Computed values

* polar orthorhombic (Pca21) Hf0.25Zr0.75O2 with Al on 12.5% of the cation sites and compensating vacancies on 3.12% of the O sites, stress-free, one quasi-random Zr21Hf7Al4O62 cell: LDA (remark: not checked against measurements; a more distorted form of the stress-free polar phase is lower) arithmetic mean of the Voigt and Reuss bulk moduli 202 GPa, arithmetic mean of the Voigt and Reuss shear moduli 84 GPa
* InGaZnO4 with an amorphous structure, O atom (bonded to 2 In and 2 Zn; 2.49 Å from the defect) at an O vacancy holding one H (charge -1; as H on metal; the missing O was bonded to 1 In and 2 Ga; nearest metals Ga at 1.7 Å, Ga at 1.8 Å, In at 2.4 Å, Zn at 2.8 Å and Zn at 3.2 Å): r2SCAN (remark: such values missed their lab check; a learned potential made the glass; metals trap two of the electrons, and in HSE06 such forms are almost never as stable as charge +1) ¹⁷O quadrupole coupling constant (C_Q) 1.84 MHz, electric-field-gradient (EFG) asymmetry η 0.45
* clean ZrN(100) surface, ordered monolayer of the phosphonic acid C12H27O3P (R-PO(OH)2 → RPO3H* + ½ H2, R = dodecyl), 2-molecule cell, 3.82 molecules/nm²: optB88-vdW on rev-vdW-DF2 geometries (remark: not checked against measurements; noisy by about 0.05 eV) bare-surface work function Φ0 2.70 eV
* Ga-Zn-O in the amorphous phase (Ga:Zn at. ratio 1:5), O atom (bonded to 4 Zn; 2.94 Å from the defect) at interstitial H (charge -1; as a hydroxyl; nearest metals Zn at 2.3 Å, Zn at 2.3 Å, Ga at 2.4 Å, Zn at 2.4 Å and Zn at 2.6 Å): HSE06 on r2SCAN geometries (remark: such values missed their lab check; a learned potential made the glass; it may ionize in a larger cell; metals trap two of the electrons, and in HSE06 such forms are almost never as stable as charge +1) ¹⁷O quadrupole coupling constant (C_Q) 2.84 MHz
* tetragonal TiTaN2 (titanium tantalum nitride) (I41/amd, tetragonal), Zn incorporated on the Ti sublattice (Zn_{Ti}), chemically ordered alloy: r2SCAN net Bader charge of zinc 1.23 e, magnetic moment on the Zn atom 0 μ_B, relaxation volume 1.5 Å3, minimum Zn-N distance 2.15 angstrom
* bare Ru(0001), band of the antisymmetric deformation of CH3 bonded to Ru and Si (mixed with the antisymmetric deformation of CH3 bonded to Si; the higher in wavenumber of 2 such; 2 modes per cell) at the reacting site before the step SiMe3* → SiMe2* + Me* (earlier: SiMe3(NMe2) dissociates at its bond to NMe2), 1.0 nm² cell: r2SCAN+rVV10 (remark: such values missed their lab check in r2SCAN+rVV10) intensity-weighted centroid of the harmonic frequencies 1432 cm-1, harmonic wavenumber with deuterium substituted for hydrogen 1037 cm-1
* amorphous InGaZnO_x (In/Ga/Zn molar ratio 4/1/1), O atom (bonded to 2 In, 1 Ga and 1 Zn; 3.16 Å from the defect) at interstitial H (charge -1; as a hydroxyl; nearest metals In at 2.4 Å, Ga at 2.5 Å, In at 2.5 Å, In at 2.6 Å and Zn at 2.7 Å): r2SCAN (remark: not checked against measurements; a learned potential made the glass; it may ionize in a larger cell; metals trap two of the electrons, and in HSE06 such forms are almost never as stable as charge +1; includes a lasting rearrangement of the glass; without the cell's charged background, about 0.2 eV higher per unit of positive charge; with the core hole its sign may differ) O 1s binding energy shift in the initial-state approximation, relative to the O mean in the pristine film -0.07 eV, initial-state contribution to the O 1s binding energy shift, referenced to the same atom with no defect present -0.22 eV
* thermal ALD of CoSi2 on its own Si-terminated (111) face with [CoCl2(tmeda)] in the first half-cycle and SiH4 in the second, doses: 10 Pa for 2 s then 100 Pa for 10 s, with 5 s purges, tmeda: tetramethylethylenediamine: a mean-field microkinetic model on RPBE//rev-vdW-DF2 (worse than guessing on published processes) (remark: this model missed its lab check; growth from the precursor alone may be false; the precursor already loosens a ligand as it lands; the model has no sink for the precursor's carbon, so any that stays limits growth; some by-products' volatility is assumed; saturation is unsure, as dense layers rebuild the surface) T_min of the ALD window (scan range 50–400 °C) 200 °C
* near-interface Si vacancy in SiO2/Si0.75Ge0.25(110) with the Si0.75Ge0.25 strained to match Si, 2.6 Å into Si0.75Ge0.25 from interface 2, local environment 2 Ge + 2 Si: HISS (remark: one site in one model; includes a wider rearrangement of the stack; the same calculation in HSE06 missed its lab check) spacing of the (q/q−1) and (q+1/q) charge transition levels, U_eff = ε(q/q−1) − ε(q+1/q), at q = -1 0.40 eV
* β-phase Si3N4(0001) with surface group densities of 6.0 nm⁻² (NH2) and 6.0 nm⁻² (NH), reaction N-H* + Sb(NMe2)3 → N-Sb(NMe2)2* + HNMe2 (first ligand exchange), 1.50 nm² supercell: HSE06-D3(BJ)//r2SCAN+rVV10 (remark: r2SCAN+rVV10 missed its lab check on barriers) surface reaction barrier from the adsorbed reactant, E_act 0.93 eV, transition state energy with respect to the isolated reactants 0.12 eV, reverse reaction barrier relative to the adsorbed product state 0.35 eV
* cubic Cu (Fm-3m, cubic), brittle cleavage along a (111) sheet of S solutes occupying Cu lattice sites, 1 S per 2 primitive in-plane unit cells (planar density 9.04 × 10¹⁴ cm⁻²), electrically neutral cell, fracture plane between layers initially 2.06 Å apart: r2SCAN unrelaxed separation energy at an opening displacement of 0.25 Å 0.137 J/m2, unrelaxed separation energy at an opening displacement of 0.39 Å 0.263 J/m2, unrelaxed separation energy at an opening displacement of 0.45 Å 0.317 J/m2, unrelaxed separation energy at an opening displacement of 0.65 Å 0.492 J/m2, unrelaxed separation energy at an opening displacement of 0.9 Å 0.681 J/m2, unrelaxed separation energy at an opening displacement of 1.4 Å 0.953 J/m2
* hydroxyl-terminated hexagonal La2O3(0001) with a surface OH density of 10.0 nm⁻², O atom (bonded to C, and to 2 La of the surface) of intact adsorbed acetic acid, adsorption density 0.83 nm⁻²: HSE06 ΔSCF on r2SCAN+rVV10 geometries (remark: its lab check passed, but had no case like this; one of several forms of this termination; the surface is metastable, as it has a lower form; at best metastable, as a reacted form is lower; a bond of the surface opens; a little less sure, as it converged slowly) EB(O 1s) (adsorbate-free surface E_vac = 0, calibrated to one experimental line) 534.22 eV
* cubic RhAl intermetallic (Pm-3m, cubic), vacancy-mediated migration of Si, Si_Rh + V_Rh start, lowest-energy pair with Si on the Al site, rich limits from the elemental phases or spontaneous vacancy formation, competing phases ignored: PBEsol on r2SCAN geometries (remark: the same calculation in r2SCAN missed its lab check; an upper bound; diffusion in real samples may be far faster) Rh-rich activation energy for diffusion via equilibrium vacancies 4.71 eV, Al-rich activation energy for diffusion via equilibrium vacancies 2.77 eV
* HfZrO4 (Pc), Zn on Hf's site, polar orthorhombic phase, Hf and Zr in alternate (001) planes, charge -1, spin 1/2, about C1 symmetry, nucleus: Zr with 7 O at 2.01 to 2.28 Å, 2.28 Å from the atom with the most spin: r2SCAN on HSE06 geometries (remark: this charge is never the stable one; the isotropic part lacks core polarization; in a test radical the isotropic part was over 25% off the all-electron value) axial hyperfine parameter b of ⁹¹Zr (defined by A∥ = a + 2b) 0.21 MHz
* bare (010)-oriented β-Ga2O3 surface, band of the antisymmetric Ga-N stretch of N bonded to two C and two Ga (mixed with the skeletal bend at N bonded to two C and two Ga; skeletal bend at Ga bonded to N and three O; one mode per cell) at the reacting site after the step SiMe3(NMe2) → SiMe3* + NMe2*, 1.4 nm² surface cell: rev-vdW-DF2 (remark: the product may have lower forms) mean length of the bonds involved in the stretch 2.036 angstrom
* HfO2 on InGa3Zn2O8 (both amorphous), Ga atom (bonded to 3 O at 1.80 to 1.95 Å and 1 N at 1.92 Å; bonded to the added N; 1.9 Å into the amorphous InGa3Zn2O8 from the interface) at an O vacancy with 2 N in place of 2 O beside it (charge +6; 0.5 Å into the amorphous InGa3Zn2O8 from the interface) in a stack: HSE06 (remark: one small model of the interface; includes a wider rearrangement of the stack; an unsure alignment; atoms move off their sites; the defect has rebonded away from its first site) IAO partial charge on Ga in the ground state 1.04 e
* triclinic ordered GeSe0.25S0.75 (P-1, triclinic), Nb incorporated on the Ge sublattice (Nb_{Ge}), ordered alloy, Wyckoff position 2i, coordinated by 3 S at an average distance of 2.44 Å: r2SCAN+rVV10 with HSE06 band edges (remark: less sure for a partly filled d or f shell; a charge may not be stable) (2+/+) double donor level above the valence band 0.10 eV, (2+/+) double donor level below the conduction band 1.51 eV, (-/2-) double acceptor level above the valence band 1.44 eV, (-/2-) double acceptor level below the conduction band 0.17 eV
* clean rutile SnO2(110), C atom (in C5H7O2; bonded to H and 2 C) of reacted acetylacetone (enol) (split into C5H7O2 (on Sn) and H (on O)), adsorption density 0.78 nm⁻²: PBEsol ΔSCF on r2SCAN+rVV10 geometries (remark: not checked against measurements; other products may be lower) shift in carbon 1s binding energy from that of carbon bonded to hydrogen and 2 carbon atoms in acetylacetone vapour -0.12 eV
* the reactant complex of the gas-phase ligand exchange Sc(Me-amd)Cp2 + AlH3 → ScHCp2 + AlH2(Me-amd), singlet; Me-amd: N,N'-dimethylacetamidinate: r2SCAN-D4//ωB97X-D3(BJ) (remark: not checked against measurements) ΔH(298 K) relative to separated reactants -102.1 kJ mol⁻¹
* the reaction SiH3Cl* → SiH3* + Cl* on Ni/Si-terminated NiSi(111) precovered with 1.7 CH2CHCH2 per nm², 1.16 nm² cell: rev-vdW-DF2 (remark: this method missed its lab check on clean surfaces' barriers; the clean surface was searched harder than the layer; it binds differently on the clean surface) transition-state destabilisation relative to the clean surface, both energies referenced to the gas (positive = less stable) -0.46 eV
* As lattice diffusion in face-centred cubic Rh: r2SCAN (remark: this method missed its lab check) migration energy of the As–vacancy pair on Rh sites 1.32 eV
* amorphous InGaZnO_x (In/Ga/Zn molar ratio 1/1/4), O atom (bonded to 1 Ga and 3 Zn; 2.86 Å from the defect) at interstitial H (charge -1; as a hydroxyl; nearest metals Zn at 2.3 Å, Zn at 2.5 Å, Zn at 2.5 Å, Zn at 2.6 Å and Zn at 2.9 Å): LAK on r2SCAN geometries (remark: such values missed their lab check; a learned potential made the glass; metals trap two of the electrons, and in HSE06 such forms are almost never as stable as charge +1; includes a lasting rearrangement of the glass) ¹⁷O quadrupole coupling constant (C_Q) -2.70 MHz
* wurtzite GaN, Mn–B defect pair (Mn_{Ga}–B_{Ga}), charge -1, spin 5/2, about C1 symmetry, nucleus: Ga with 4 N at 1.90 to 1.97 Å, 3.2 Å from the atom with the most spin: HSE06 (remark: the isotropic part lacks core polarization) gallium-69 contact hyperfine constant 8.03 MHz, b(⁶⁹Ga) (axial hf term, A∥ = a + 2b) 0.54 MHz
* amorphous In-Ga oxide (In:Ga = 2:1), O atom (bonded to 3 In; 3.21 Å from the defect) at an O vacancy holding one H (charge -1; as H on metal; the missing O was bonded to 2 In and 1 Ga; nearest metals In at 1.9 Å, In at 2.0 Å, Ga at 2.8 Å, In at 3.4 Å and In at 3.4 Å): LAK on r2SCAN geometries (remark: such values missed their lab check; a learned potential made the glass; it may ionize in a larger cell; metals trap two of the electrons, and in HSE06 such forms are almost never as stable as charge +1; includes a lasting rearrangement of the glass) ¹⁷O quadrupole coupling constant (C_Q) 2.83 MHz
* In-Ga-O in the amorphous phase (In:Ga at. ratio 3:1), O atom (neighbours Ga at 2.04 Å (which has 5 O), In at 2.15 Å (6 O), In at 2.18 Å (6 O), In at 2.22 Å (6 O)), melt-quench model no. 5, without defects: r2SCAN ΔSCF (remark: not checked against measurements; a learned potential made the glass) XPS chemical shift ΔEb of the O 1s level relative to its mean in the defect-free film 0.23 eV
* isolated Nb atom on substrate-free 1T-TiS2 single layer with a cross-layer S vacancy pair on nearest-neighbour top and bottom sites, at the saddle point for penetration through the sheet: r2SCAN+rVV10 E_def of the sheet 2.06 eV
* amorphous In-Ga-Zn oxide (In:Ga:Zn = 5:1:6), Zn atom (bonded to 4 O; 3.55 Å from the defect) at an O vacancy (charge 0; the missing O was bonded to 1 In and 2 Zn; nearest metals In at 1.3 Å, Zn at 1.7 Å, Zn at 2.7 Å, Zn at 2.8 Å and Zn at 3.2 Å): LAK on r2SCAN geometries (remark: such values missed their lab check; a learned potential made the glass; includes a lasting rearrangement of the glass) ⁶⁷Zn quadrupole coupling C_Q (eQV_zz/h) 25.6 MHz
* three-N-backbonded Ga dangling bond plus NH2 near the interface between Si3N4 and the polar faces of GaN, 0.6 Å from the Si3N4/Ga-face GaN(0001) interface (interface 1), on the GaN side: r2SCAN (remark: one site in one model; the site was built around H, so may be tight; a lower structure may be missing; the passivant also bonds to other atoms; its depth differs with its charge; not checked against measurements) passivation ΔE referenced to molecular N2 and H2, midgap Fermi level of GaN, negative if exothermic -2.32 eV, reaction energy of passivation by NH3 with 1/2 H2 released (negative if exothermic), EF at mid-gap of GaN -1.34 eV
* PH3 adsorbed on Al-terminated Ni2Al3(10-11): optB88-vdW//rev-vdW-DF2 (remark: the same calculation in rev-vdW-DF2 missed its lab check on binding energies) adsorption free energy in the harmonic approximation at 200 °C and 10 Pa 0.37 eV, adsorption free energy in the harmonic approximation at 300 °C and 10 Pa 0.58 eV, adsorption free energy in the harmonic approximation at 400 °C and 10 Pa 0.79 eV
* cubic SrTiO3 (Pm-3m, cubic), Er incorporated on the Ti sublattice (Er_{Ti}): DD-RSH-CAM (remark: this method missed its lab check) maximum stable charge state, q_max 1 e, lowest stable net charge -1 e
* Ga-Zn-O in the amorphous phase (Ga:Zn at. ratio 1:1), O atom (bonded to 2 Ga and 1 Zn; 2.95 Å from the defect) at an O vacancy holding one H (charge +1; as H on metal; the missing O was bonded to 1 Ga and 2 Zn; nearest metals Ga at 1.7 Å, Zn at 2.0 Å, Zn at 2.2 Å, Zn at 2.9 Å and Zn at 3.8 Å): r2SCAN (remark: such values missed their lab check; a learned potential made the glass) ¹⁷O quadrupole coupling constant (C_Q) 4.69 MHz, electric-field-gradient (EFG) asymmetry η 0.59
* the reaction Ir(MeCp)(cod)* → Ir(cyclo[C(CH2)CHCHCHCH])(cod)* + H* on Ir(111) precovered with 3.7 NH per nm², 1.61 nm² cell, cod: 1,5-cyclooctadiene: RPBE//rev-vdW-DF2 (remark: the layer has a lower arrangement that the search missed; the search may have missed a lower arrangement of the layer; the reactant is unbound in this method, so this means little) activation barrier relative to the adsorbed reactant 1.63 eV